First-principles data

## trigonal strontium magnesium antimonide SrMg2Sb2 (P-3m1), neutral vacancy on the Sr sublattice, 30-atom supercell, referenced to the pure elements
PBE results
remark: doubtful
defect formation energy: 4.0 eV

## L12 Au3Ag (Pm-3m), neutral Au-on-Ag antisite, 32-atom cell, Ag-rich
PET-OMat-S (machine-learned potential) results
defect formation energy: 0.3 eV